Hg2Zn3Se4Te (R3m), at 4 GPa; HSE06 hybrid DFT; V/N 25.1 Å3/atom
GaMn<sub>6</sub>Ge (P4/mmm); r²SCAN+rVV10; density of states within about 0.2 eV of the Fermi energy 0.620 states/eV per atom; spin polarisation near the Fermi level -19.33 %; maximum spin magnetic moment on a single atom 3.793 Bohr magnetons
ZnTi<sub>2</sub>N MAX phase; PET-OMat-S (machine-learned potential); bulk modulus B 124 GPa
Ni<sub>2</sub>CoIr<sub>5</sub> (I4/mmm); DFT-LDA; total magnetic moment per atom 0.32 μ_B/atom
Al<sub>2</sub>Cr<sub>3</sub>HfC<sub>2</sub> (P3m1); DFT (PBEsol); ΔH<sub>f</sub> -0.28 eV per atom
Al<sub>3</sub>In<sub>4</sub>NSb<sub>6</sub> (R3m); DFT (PBEsol); V/N 29.4 Å3/atom
Hf3VC3N (R3m); r2SCAN meta-GGA; density of states within about 0.2 eV of the Fermi energy 0.197 states/eV per atom
CsKMnCl4Br2 (I-4m2); HSE06 hybrid DFT; ΔH<sub>f</sub> -1.43 eV per atom
P8SeS5 (C2/m); mBEEF; calculated energy gap 0.00 eV
Ni<sub>3</sub>Pt<sub>4</sub>Co<sub>3</sub>Mn<sub>2</sub> (P2/m); DFT (PBEsol); total magnetic moment per atom 1.25 μ_B/atom
GaBiSeO<sub>6</sub> (P312); SCAN+rVV10; calculated energy gap 1.87 eV
GaIn<sub>2</sub>Ni<sub>9</sub>N<sub>3</sub> (P-3m1); DFT-LDA (remark: doubtful: it includes the strain energy of another functional's geometry); ΔH<sub>f</sub> -0.34 eV per atom
Gd3AsO7 (C2221); HSE06 hybrid DFT; total magnetic moment per atom 1.91 μ_B/atom
Hf2TiSe6 (C2/m), -0.5% uniaxial strain along [010]; rev-vdW-DF2; density of states within about 0.2 eV of the Fermi energy 0.162 states/eV per atom; strain energy per atom 0.226 meV per atom; uniaxial stress σ (positive in tension) -0.502 GPa
Cd<sub>4</sub>Rh<sub>2</sub>Mn (P4/mmm); BLYP (remark: doubtful: it includes the strain energy of another functional's geometry); ΔH<sub>f</sub> 0.04 eV per atom
GaIn<sub>5</sub>Se<sub>6</sub> (Cm), ε<sub>biax</sub> = +2% in the (001) plane; HSE06+D3; V/N 30.0 Å3/atom
GaTlSSe (P3m1); rev-vdW-DF2; lowest optical phonon frequency at Γ (imaginary shown as negative) 46.67 cm^-1
Pt<sub>3</sub>Mo (R-3m); DFT (PBEsol); elastic stiffness constant C<sub>13</sub> 175.6 GPa; elastic stiffness constant C<sub>33</sub> 489.4 GPa; elastic stiffness constant C<sub>44</sub> 80.48 GPa; Poisson's ratio ν<sub>H</sub> in the Hill approximation 0.355; longitudinal acoustic velocity (polycrystalline average) 4.649 km/s; polycrystalline shear wave velocity 2.204 km/s
MoTaTi<sub>2</sub>C<sub>3</sub> (P-1), ε<sub>biax</sub> = +1% in the (010) plane; HSE06 hybrid DFT; density of states within about 0.4 eV of the Fermi energy 0.327 states/eV per atom; strain energy per atom 3.278 meV per atom; mean in-plane stress σ<sub>∥</sub> (positive = tensile) 4.572 GPa
PdFe<sub>3</sub>Ir<sub>3</sub> (Cmcm); MACE-MPA-0 (machine-learned potential) (remark: without LO-TO splitting); maximum zone-center phonon frequency (no LO-TO splitting) 224 cm^-1
Ga2Sc4N3P3 (P3m1); PET-MAD-S 1.6 (machine-learned potential); V/N 18.0 Å3/atom
Ti<sub>2</sub>NbSi<sub>2</sub>C<sub>5</sub> (P3m1); MACE-MPA-0 (machine-learned potential); G<sub>Hill</sub> 56.07 GPa; modulus of elasticity (Hill average) 149.6 GPa; elastic stiffness constant C<sub>11</sub> 257.9 GPa; elastic stiffness constant C<sub>12</sub> 127.4 GPa; elastic stiffness constant C<sub>13</sub> 97.94 GPa; elastic stiffness constant C<sub>33</sub> 206.9 GPa
RhIr<sub>3</sub>CaSr (R-3m), R-3m site ordering, fraction of unlike pairs = 75%; PET-OMat-S (machine-learned potential); polycrystalline shear wave velocity 2.038 km/s; Debye temperature from elastic constants 256.5 K
AlV<sub>2</sub>C (R-3m); PET-OMat-S (machine-learned potential) (remark: without LO-TO splitting); maximum zone-center phonon frequency (no LO-TO splitting) 693 cm^-1